[DFT (PBE)] Zr2NiZnGe2 (space group Immm), (010)-plane biaxial strain: -2.4%: volume per atom = 16.3 Å3/atom